DFT results

rubidium gold carbide RbAuC$_2$ (P4/mmm, #123)
functional: HSE06 hybrid DFT
K$_0$: 34 GPa

Sr$_2$Ir$_2$Al$_7$Cd intermetallic (P2/m, #10)
functional: DFT (PBEsol)
K$_0$: 73 GPa